Calculated properties

Within ωB97M-V/SMD//B3LYP-D4 with no outer waters, the aqueous conversion of [LaCl2(OH)(H2O)4] (distorted pentagonal bipyramidal, singlet) to [LaCl2(OH)(H2O)6] (tricapped trigonal prismatic, singlet) (balancing H2O in the liquid state) (remark: not checked against measurements) is found to have a standard Gibbs energy change at 25 °C of 12.6 kJ/mol.

the aqueous conversion of [Ba(H2O)9]²⁺ (tricapped trigonal prismatic, singlet) to [Ba(H2O)7]²⁺ (capped trigonal prismatic, singlet) (balancing H2O in the liquid state) was studied in ωB97M-V/SMD//B3LYP-D4 with no outer waters (remark: not checked against measurements), where its standard Gibbs energy change at 25 °C equals 2.5 kJ/mol.

the aqueous conversion of [Ca(C6H5O2)(H2O)5]⁺ (pentagonal bipyramidal, singlet, ligand bound by 1 phenolic O and 1 phenolic OH, protonated at coordinated phenolic O) to [Ca(C6H5O2)(H2O)4]⁺ (octahedral, singlet, ligand bound by 1 phenolic O and 1 phenolic OH, protonated at coordinated phenolic O) (balanced by liquid water; ligand, in any protonation state: catecholate) was studied in ωB97M-V/SMD//B3LYP-D4 with no outer waters (remark: not checked against measurements), where its standard Gibbs energy change at 25 °C equals 7.2 kJ/mol.

the aqueous conversion of [Sn(C3H2O4)2(H2O)2] (octahedral, singlet, ligand bound by 4 carboxyl O) to [Sn(C3H2O4)(C3H3O4)(OH)(H2O)2] (octahedral, singlet, ligand bound by 3 carboxyl O, protonated at carboxyl O) (balanced by liquid water; ligand, in any protonation state: malonate) was studied in ωB97M-V/SMD//B3LYP-D4 with 12 explicit outer waters and a learned potential's vibrations (remark: not checked against measurements; unsure by about 10 kJ/mol), where its standard Gibbs energy change at 25 °C equals 4.0 kJ/mol.

the aqueous conversion of [ReO3(C2H4O2)(OH)] (distorted trigonal bipyramidal, singlet, ligand bound by 1 carboxyl O, protonated at carboxyl O) to [ReO3(C2H3O2)] (trigonal bipyramidal, singlet, ligand bound by 2 carboxyl O) (balanced by liquid water; ligand, in any protonation state: acetate) was studied in ωB97M-V/SMD//B3LYP-D4 with no outer waters (remark: not checked against measurements), where its standard Gibbs energy change at 25 °C equals 10.7 kJ/mol.

Within PBE0-D3(BJ)/SMD//B3LYP-D4 with no outer waters, the aqueous conversion of [Cd(C5H7O2)(OH)(H2O)2] (distorted trigonal bipyramidal, singlet, ligand bound by 2 carbonyl O) to [Cd(C5H7O2)(OH)(H2O)] (tetrahedral, singlet, ligand bound by 2 carbonyl O) (balanced by liquid water; ligand, in any protonation state: acetylacetonate) (remark: not checked against measurements) is found to have a standard Gibbs energy change at 25 °C of -4.5 kJ/mol.

the aqueous conversion of [Ce(C4H4O6)(OH)(H2O)6] (square antiprismatic, doublet, ligand bound by 1 carboxyl O, protonated at alcohol O ×2) to [Ce(C4H4O6)(OH)(H2O)3] (capped trigonal prismatic, doublet, ligand bound by 1 alcohol OH and 2 carboxyl O, protonated at alcohol O and coordinated alcohol O) (balanced by liquid water; ligand, in any protonation state: L-tartrate) was studied in ωB97M-V/SMD//B3LYP-D4 with 12 explicit outer waters and a learned potential's vibrations (remark: not checked against measurements; unsure by about 10 kJ/mol), where its standard Gibbs energy change at 25 °C equals 6.0 kJ/mol.

the aqueous conversion of [Fe(C2H3O2)(OH)(H2O)4] (octahedral, quintet, ligand bound by 1 carboxyl O) to [Fe(C2H3O2)(OH)(H2O)2] (trigonal bipyramidal, quintet, ligand bound by 2 carboxyl O) (balanced by liquid water; ligand, in any protonation state: acetate) was studied in PBE0-D3(BJ)/SMD//B3LYP-D4 with no outer waters (remark: not checked against measurements), where its standard Gibbs energy change at 25 °C equals -10.2 kJ/mol.

Within ωB97M-V/SMD//B3LYP-D4 with no outer waters, the aqueous conversion of [SiO2(C6H5O3)(OH)]²⁻ (tetrahedral, singlet, ligand bound by 1 phenolic O) to [Si(C6H5O3)(OH)5]²⁻ (octahedral, singlet, ligand bound by 1 phenolic O) (balanced by liquid water; ligand, in any protonation state: maltolate) (remark: not checked against measurements) is found to have a standard Gibbs energy change at 25 °C of 23.4 kJ/mol.

Within LC-ωPBE-D3(BJ)/SMD//B3LYP-D4 with no outer waters, the aqueous conversion of [La(C4H5O6)(H2O)7]²⁺ (square antiprismatic, singlet, ligand bound by 1 carboxyl O, protonated at alcohol O ×2 and carboxyl O) to [La(C4H5O6)(H2O)6]²⁺ (dodecahedral, singlet, ligand bound by 1 alcohol OH and 1 carboxyl O, protonated at alcohol O, carboxyl O and coordinated alcohol O) (balanced by liquid water; ligand, in any protonation state: L-tartrate) (remark: not checked against measurements) is found to have a standard Gibbs energy change at 25 °C of -15.4 kJ/mol.

the aqueous conversion of [Cd(H3SiO4)(OH)(H2O)4] (distorted octahedral, singlet, ligand bound by 1 O, protonated at O ×3) to [Cd(H3SiO4)(OH)(H2O)2] (tetrahedral, singlet, ligand bound by 1 O, protonated at O ×3) (balanced by liquid water; ligand, in any protonation state: silicate) was studied in ωB97M-V/SMD//B3LYP-D4 with no outer waters (remark: not checked against measurements), where its standard Gibbs energy change at 25 °C equals -5.2 kJ/mol.

the aqueous conversion of [Sb(C6H4O7)(H2O)2]⁻ (roughly square pyramidal, singlet, ligand bound by 1 alcohol O and 2 carboxyl O) to [Sb(C6H5O7)(OH)(H2O)]⁻ (square pyramidal, singlet, ligand bound by 1 alcohol O and 2 carboxyl O, protonated at carboxyl O) (balanced by liquid water; ligand, in any protonation state: citrate) was studied in PBE0-D3(BJ)/SMD//B3LYP-D4 with no outer waters (remark: not checked against measurements), where its standard Gibbs energy change at 25 °C equals -5.5 kJ/mol.

Within PBE0-D3(BJ)/SMD//B3LYP-D4 with no outer waters, the aqueous conversion of [Bi(C2H7O7P2)(H2O)7]²⁺ (dodecahedral, singlet, ligand bound by 1 phosphoryl O, protonated at alcohol O and phosphoryl O ×3) to [Bi(C2H7O7P2)(H2O)6]²⁺ (square antiprismatic, singlet, ligand bound by 2 phosphoryl O, protonated at alcohol O and phosphoryl O ×3) (balanced by liquid water; ligand, in any protonation state: 1-hydroxyethane-1,1-diphosphonate) (remark: not checked against measurements) is found to have a standard Gibbs energy change at 25 °C of -6.4 kJ/mol.

Within LC-ωPBE-D3(BJ)/SMD//B3LYP-D4 with no outer waters, the aqueous conversion of [Ni(C5H7O2)2(H2O)2] (octahedral, triplet, ligand bound by 4 carbonyl O) to [Ni(C5H7O2)2(H2O)] (square pyramidal, triplet, ligand bound by 4 carbonyl O) (balanced by liquid water; ligand, in any protonation state: acetylacetonate) (remark: not checked against measurements) is found to have a standard Gibbs energy change at 25 °C of 8.3 kJ/mol.

the aqueous conversion of [Ce(C2H3O3)(H2O)7]²⁺ (dodecahedral, doublet, ligand bound by 1 carboxyl O, protonated at alcohol O) to [Ce(C2H3O3)(H2O)8]²⁺ (capped square antiprismatic, doublet, ligand bound by 1 carboxyl O, protonated at alcohol O) (balanced by liquid water; ligand, in any protonation state: glycolate) was studied in r²SCAN-D4/SMD//B3LYP-D4 with no outer waters (remark: not checked against measurements; Ce's f orbital was held fixed, which can move it by several kJ/mol), where its standard Gibbs energy change at 25 °C equals 11.3 kJ/mol.

Within ωB97M-V/SMD//B3LYP-D4 with 12 explicit outer waters and a learned potential's vibrations, the aqueous conversion of [BaCl(H2O)7]⁺ (dodecahedral, singlet) to [BaCl(H2O)8]⁺ (capped square antiprismatic, singlet) (balancing H2O in the liquid state) (remark: not checked against measurements; unsure by about 10 kJ/mol; a structure keeps a stray imaginary mode) is found to have a standard Gibbs energy change at 25 °C of 5.0 kJ/mol.

Within r²SCAN-D4/SMD//B3LYP-D4 with no outer waters, the aqueous conversion of [Sn(C3H2O4)(OH)3(H2O)]⁻ (distorted octahedral, singlet, ligand bound by 2 carboxyl O) to [Sn(C3H2O4)(OH)3]⁻ (trigonal bipyramidal, singlet, ligand bound by 2 carboxyl O) (balanced by liquid water; ligand, in any protonation state: malonate) (remark: not checked against measurements) is found to have a standard Gibbs energy change at 25 °C of 17.0 kJ/mol.

the aqueous conversion of [In(C4H4O6)(OH)(H2O)4] (octahedral, singlet, ligand bound by 1 carboxyl O, protonated at alcohol O ×2) to [In(C4H4O6)(OH)(H2O)5] (pentagonal bipyramidal, singlet, ligand bound by 1 carboxyl O, protonated at alcohol O ×2) (balanced by liquid water; ligand, in any protonation state: L-tartrate) was studied in ωB97M-V/SMD//B3LYP-D4 with 12 explicit outer waters and a learned potential's vibrations (remark: not checked against measurements; unsure by about 10 kJ/mol), where its standard Gibbs energy change at 25 °C equals 29.0 kJ/mol.

Within ωB97M-V/SMD//B3LYP-D4 with no outer waters, the aqueous conversion of [Ce(C3H6NO2)(H2O)7]²⁺ (capped square antiprismatic, doublet, ligand bound by 1 amine N and 1 carboxyl O) to [Ce(C3H6NO2)(H2O)8]²⁺ (tricapped trigonal prismatic, doublet, ligand bound by 1 carboxyl O) (balanced by liquid water; ligand, in any protonation state: L-alaninate) (remark: not checked against measurements) is found to have a standard Gibbs energy change at 25 °C of 19.9 kJ/mol.

the aqueous conversion of [Cu(C2H3O2)3(H2O)2]⁻ (square pyramidal, doublet, ligand bound by 3 carboxyl O) to [Cu(C2H3O2)3]⁻ (square planar, doublet, ligand bound by 4 carboxyl O) (balanced by liquid water; ligand, in any protonation state: acetate) was studied in ωB97M-V/SMD//B3LYP-D4 with no outer waters (remark: not checked against measurements), where its standard Gibbs energy change at 25 °C equals -5.5 kJ/mol.

Within ωB97M-V/SMD//B3LYP-D4 with 12 explicit outer waters and a learned potential's vibrations, the aqueous conversion of [Mn(C2H4NO2)2(H2O)2] (octahedral, sextet, ligand bound by 2 amine N and 2 carboxyl O) to [Mn(C2H4NO2)2(H2O)3] (octahedral, sextet, ligand bound by 1 amine N and 2 carboxyl O) (balanced by liquid water; ligand, in any protonation state: glycinate) (remark: not checked against measurements; unsure by about 10 kJ/mol) is found to have a standard Gibbs energy change at 25 °C of 5.0 kJ/mol.

the aqueous conversion of [Hf(C2O4)2(OH)(H2O)2]⁻ (pentagonal bipyramidal, singlet, ligand bound by 4 carboxyl O) to [Hf(C2O4)2(OH)(H2O)]⁻ (octahedral, singlet, ligand bound by 4 carboxyl O) (balanced by liquid water; ligand, in any protonation state: oxalate) was studied in r²SCAN-D4/SMD//B3LYP-D4 with no outer waters (remark: not checked against measurements), where its standard Gibbs energy change at 25 °C equals 20.8 kJ/mol.

the aqueous conversion of [Hf(C5H7NO4)(OH)2(H2O)2] (distorted pentagonal bipyramidal, singlet, ligand bound by 1 amine N and 2 carboxyl O) to [Hf(C5H7NO4)(OH)2(H2O)] (octahedral, singlet, ligand bound by 1 amine N and 2 carboxyl O) (balanced by liquid water; ligand, in any protonation state: L-glutamate) was studied in LC-ωPBE-D3(BJ)/SMD//B3LYP-D4 with no outer waters (remark: not checked against measurements), where its standard Gibbs energy change at 25 °C equals -9.5 kJ/mol.

Within ωB97M-V/SMD//B3LYP-D4 with 12 explicit outer waters and a learned potential's vibrations, the aqueous conversion of [La(H3SiO4)2(H2O)6]⁺ (dodecahedral, singlet, ligand bound by 2 O, protonated at O ×6) to [La(H3SiO4)2(H2O)7]⁺ (tricapped trigonal prismatic, singlet, ligand bound by 2 O, protonated at O ×6) (balanced by liquid water; ligand, in any protonation state: silicate) (remark: not checked against measurements; unsure by about 10 kJ/mol) is found to have a standard Gibbs energy change at 25 °C of 8.0 kJ/mol.

the aqueous conversion of [Mg(C3H3O4)(H2O)4]⁺ (octahedral, singlet, ligand bound by 2 carboxyl O, protonated at carboxyl O) to [Mg(C3H3O4)(H2O)5]⁺ (octahedral, singlet, ligand bound by 1 carboxyl O, protonated at carboxyl O) (balanced by liquid water; ligand, in any protonation state: malonate) was studied in LC-ωPBE-D3(BJ)/SMD//B3LYP-D4 with no outer waters (remark: not checked against measurements), where its standard Gibbs energy change at 25 °C equals 7.8 kJ/mol.

Within LC-ωPBE-D3(BJ)/SMD//B3LYP-D4 with no outer waters, the aqueous conversion of [SnI(H2O)5]⁺ (pentagonal pyramidal, singlet) to [SnI(H2O)2]⁺ (trigonal pyramidal, singlet) (balancing H2O in the liquid state) (remark: not checked against measurements; a structure keeps a stray imaginary mode) is found to have a standard Gibbs energy change at 25 °C of -20.6 kJ/mol.

Within LC-ωPBE-D3(BJ)/SMD//B3LYP-D4 with no outer waters, the aqueous conversion of [Zr(C4H3O6)(OH)2(H2O)2]⁻ (distorted pentagonal bipyramidal, singlet, ligand bound by 1 alcohol O, 1 alcohol OH and 1 carboxyl O, protonated at coordinated alcohol O) to [Zr(C4H4O6)(OH)3]⁻ (octahedral, singlet, ligand bound by 1 alcohol OH and 2 carboxyl O, protonated at alcohol O and coordinated alcohol O) (balanced by liquid water; ligand, in any protonation state: L-tartrate) (remark: not checked against measurements) is found to have a standard Gibbs energy change at 25 °C of -26.4 kJ/mol.

the aqueous conversion of [Fe(CN)2(H2O)4]⁺ (octahedral, doublet, ligand bound by 2 C) to [Fe(CN)(HCN)(OH)(H2O)3]⁺ (octahedral, sextet, ligand bound by 1 C and 1 N, protonated at C) (balanced by liquid water; ligand, in any protonation state: cyanide) was studied in ωB97M-V/SMD//B3LYP-D4 with 12 explicit outer waters and a learned potential's vibrations (remark: not checked against measurements; unsure by about 10 kJ/mol), where its standard Gibbs energy change at 25 °C equals 24.0 kJ/mol.

the aqueous conversion of [Y(C4H5O6)(H2O)6]²⁺ (dodecahedral, singlet, ligand bound by 1 alcohol OH and 1 carboxyl O, protonated at alcohol O, carboxyl O and coordinated alcohol O) to [Y(C4H5O6)(H2O)5]²⁺ (dodecahedral, singlet, ligand bound by 2 alcohol OH and 1 carboxyl O, protonated at carboxyl O and coordinated alcohol O ×2) (balanced by liquid water; ligand, in any protonation state: L-tartrate) was studied in LC-ωPBE-D3(BJ)/SMD//B3LYP-D4 with no outer waters (remark: not checked against measurements), where its standard Gibbs energy change at 25 °C equals 11.8 kJ/mol.

Within PBE0-D3(BJ)/SMD//B3LYP-D4 with no outer waters, the aqueous conversion of [Bi(C2H3O2)2(H2O)5]⁺ (distorted dodecahedral, singlet, ligand bound by 3 carboxyl O) to [Bi(C2H3O2)2(H2O)3]⁺ (capped trigonal prismatic, singlet, ligand bound by 4 carboxyl O) (balanced by liquid water; ligand, in any protonation state: acetate) (remark: not checked against measurements) is found to have a standard Gibbs energy change at 25 °C of -16.7 kJ/mol.

the aqueous conversion of [Cu(H2PO4)3(H2O)2]⁻ (square pyramidal, doublet, ligand bound by 3 phosphoryl O, protonated at phosphoryl O ×6) to [Cu(H2PO4)3(H2O)3]⁻ (octahedral, doublet, ligand bound by 2 phosphoryl O and 1 phosphoryl OH, protonated at coordinated phosphoryl O and phosphoryl O ×5) (balanced by liquid water; ligand, in any protonation state: phosphate) was studied in r²SCAN-D4/SMD//B3LYP-D4 with no outer waters (remark: not checked against measurements), where its standard Gibbs energy change at 25 °C equals 34.8 kJ/mol.

Within r²SCAN-D4/SMD//B3LYP-D4 with no outer waters, the aqueous conversion of [Sn(C2H8NO)2(OH)2]²⁺ (distorted seesaw, singlet, ligand bound by 2 alcohol OH, protonated at amine N ×2 and coordinated alcohol O ×2) to [Sn(C2H7NO)2]²⁺ (seesaw, singlet, ligand bound by 2 alcohol OH and 2 amine N, protonated at coordinated alcohol O ×2) (balanced by liquid water; ligand, in any protonation state: ethanolamine) (remark: not checked against measurements) is found to have a standard Gibbs energy change at 25 °C of 4.2 kJ/mol.